First-principles data

At the r2SCAN+rVV10 level, the reaction [C8H18O3P]* + Mo(CO)6 → [C8H18O3P]Mo(CO)5* + CO at a full inhibitor layer of octylphosphonic acid (bound by OctPO3H2 → OctPO3H2*; 4.5 per nm²), less one molecule per cell, on a-Al2O3 (7.2 OH/nm²) (lateral cell area: 1.11 nm²) (remark: one patch of a glass that a learned potential made; the reference layer relaxed to a lower form; the slab has a lower form) shows a length of the reacting Mo–O bond in the transition-state structure of 2.85 angstrom and a length of the reacting Mo–C bond in the transition-state structure of 2.80 angstrom.

At the r2SCAN+rVV10 level, the reaction MoCl5 → MoCl4* + Cl* at a full inhibitor layer of (dimethylamino)trimethylsilane (bound by SiMe3(NMe2) + H* → SiC3H9* + C2H7N; 2.8 per nm²) on hydroxylated wurtzite ZnO(0001), with 5.6 bridging OH per nm² (1.44 nm² cell) (remark: the polar slab has an unscreened field) shows a length of the reacting Mo–O bond in the transition-state structure of 1.96 angstrom, a length of the reacting Cl–Zn bond in the transition-state structure of 3.16 angstrom, a length of the reacting Mo–Cl bond in the transition-state structure of 2.41 angstrom and a length of the reacting O–Zn bond in the transition-state structure of 2.57 angstrom.

At the r2SCAN+rVV10 level, the reaction MoCl5 → MoCl4* + Cl* at a full inhibitor layer of ethanol (bound by EtOH + OH* → C2H5O* + H2O; 3.4 per nm²), less one molecule per cell, on amorphous WO3 surface bearing 4.1 OH groups per square nanometer, a model of the native oxide on W metal (lateral cell area: 1.46 nm²) (remark: one patch of a glass that a learned potential made) shows a length of the reacting Mo–O bond in the transition-state structure of 1.80 angstrom, a length of the reacting Cl–W bond in the transition-state structure of 2.38 angstrom, a length of the reacting Mo–Cl bond in the transition-state structure of 3.29 angstrom and a length of the reacting O–W bond in the transition-state structure of 1.99 angstrom.

At the r2SCAN+rVV10 level, the reaction [C7H5O2]* + MoCl5 → Cl* + [C7H5O2]MoCl4 at a full inhibitor layer of benzoic acid (bound by PhCOOH + OH* → C7H5O2* + H2O; 3.4 per nm²), less one molecule per cell, on a-SiO2 (4.1 OH/nm²) (lateral cell area: 1.45 nm²) (remark: one patch of a glass that a learned potential made; the slab has a lower form) shows a length of the reacting Mo–O bond in the transition-state structure of 2.12 angstrom, a length of the reacting Cl–Si bond in the transition-state structure of 2.38 angstrom, a length of the reacting Mo–Cl bond in the transition-state structure of 2.44 angstrom and a length of the reacting O–Si bond in the transition-state structure of 1.85 angstrom.

At the r2SCAN+rVV10 level, the reaction [C4H7O]* + Mo(CO)6 → [C4H7O]Mo(CO)5* + CO at a full inhibitor layer of butanal (bound by butanal → C4H7O* + ½ H2; 5.6 per nm²) on bare TiN(100) (1.78 nm² cell) (remark: an unconfirmed saddle) shows a length of the reacting Mo–O bond in the transition-state structure of 2.87 angstrom and a length of the reacting Mo–C bond in the transition-state structure of 3.21 angstrom.

According to r2SCAN+rVV10, the reaction [C4H7O]* + MoF6 → F* + [C4H7O]MoF5* at a full inhibitor layer of butanal (bound by butanal → C4H7O* + ½ H2; 5.9 per nm²) on bare Mo(110) (1.54 nm² cell) (remark: other bonds change too) has a length of the reacting Mo–O bond in the transition-state structure of 2.28 angstrom, a reacting Mo-F distance at the transition state (shorter of two) of 2.08 angstrom and a longer reacting Mo-F distance at the transition state of 2.72 angstrom.